Task: estimate the HSE06 result for inverse Heusler CoFe2Si in F-43m, cubic (+1.5% isotropic strain within the (001) plane).
Answer: V/N 11.3 Å3/atom

Q: What does rVV10 give for Pd2PtSn in P4/mmm, tetragonal (-3% isotropic strain within the (001) plane)?
A: The V/N is 16.6 Å3/atom.

Task: estimate the SevenNet-l3i5 (machine-learned potential) result for Se2Sn in I4/mcm, tetragonal (remark: without LO-TO splitting).
Answer: highest phonon wavenumber at q = 0 (without LO–TO splitting) 253 1/cm

Task: estimate the r2SCAN result for AgCdCu in I4mm, tetragonal.
Answer: c-axis resistivity scaling figure of merit (ρ0λ) 9.456 10⁻¹⁶ Ω m²

Task: estimate the r2SCAN result for Ga2IrRu in P4/mmm, tetragonal.
Answer: electronic DOS in a window of about ±0.2 eV centered on the Fermi energy 0.321 states/eV per atom, ⟨vF⟩ 7.067 10⁵ m/s, G_VRH 107.4 GPa, Young's modulus (Voigt–Reuss–Hill average) 280.1 GPa, elastic stiffness constant C11 379.1 GPa and elastic stiffness constant C12 169.6 GPa

Q: What does OFR2 give for CHf2N3Nb2 in Pmmm, orthorhombic (remark: doubtful: it includes the strain energy of another functional's geometry)?
A: The formation enthalpy is -1.48 eV per atom.

Task: estimate the r2SCAN result for AlAs3Ga3P in Amm2, orthorhombic (+1.5% biaxial (001) strain at constant perpendicular cell length).
Answer: wavenumber of the lowest-lying optical phonon at the Brillouin zone centre (negative if imaginary) 67.93 1/cm

Task: estimate the PBEsol result for Pb3SnS4 in R-3m (-1.2% biaxial strain in the (0001) plane) (remark: without LO-TO splitting).
Answer: highest phonon wavenumber at q = 0 (without LO–TO splitting) 237 1/cm

Q: What does HSE06 give for Ag2AlF6Li in Fm-3m, cubic?
A: The calculated lowest direct bandgap is 4.784 eV.

Q: What does LDA give for AgCu2Zn in P4/mmm, tetragonal (remark: without LO-TO splitting)?
A: The highest phonon wavenumber at q = 0 (without LO–TO splitting) is 246 1/cm.

Q: What does r2SCAN give for PbCd3Zn2Se6 in Cm?
A: The unit-cell parameter a is 15.40 angstrom, the lattice constant b is 4.229 angstrom, the lattice parameter c is 10.70 angstrom, the ρ is 5.858 g/cm^3, the avg. NN distance rNN is 2.558 angstrom and the cell angle beta (conventional cell) is 110.9 °.

Q: What does HSE06 give for C3HfTaW in Imm2, orthorhombic?
A: The calculated E_gap is 0.00 eV.

Task: estimate the PBEsol result for Cu5Ga in Cmmm, orthorhombic.
Answer: wavenumber of the lowest-lying optical phonon at the Brillouin zone centre (negative if imaginary) 138.7 1/cm

Task: estimate the non-SCC DFTB (tight binding) result for wurtzite BN (+3.38% [1-100]/[11-20] shear strain).
Answer: wavenumber of the lowest-lying optical phonon at the Brillouin zone centre (negative if imaginary) 461.1 1/cm

Task: estimate the vdW-DF3-opt1 result for CsRbTeF6 in P3 (+0.5% biaxial strain in the (0001) plane).
Answer: calculated E_gap 3.88 eV

Task: estimate the r2SCAN result for Br5ClIn2Tl2 in P1, triclinic.
Answer: V/N 35.8 Å3/atom